DFT results

DFT (r2SCAN) predicts that FrCuO2 in Cmcm has a Vzz(Fr) of 16.8 ×10²¹ V/m², a Fr quadrupolar asymmetry parameter ηQ of 0.82, a Vzz(Cu) of -9.98 ×10²¹ V/m², a Cu quadrupolar asymmetry parameter ηQ of 0.23, a magnitude of CQ(Cu) of 53.1 MHz and a highest ν_NQR(Cu) of 26.8 MHz.

DFT (r2SCAN) gives LaAlSn in I41md a Vzz(La) of 0.82 ×10²¹ V/m², a La quadrupolar asymmetry parameter ηQ of 0.68, a magnitude of CQ(La) of 4.09 MHz, a highest ν_NQR(La) of 0.834 MHz, a Vzz(Al) of -0.66 ×10²¹ V/m² and an Al quadrupolar asymmetry parameter ηQ of 0.23.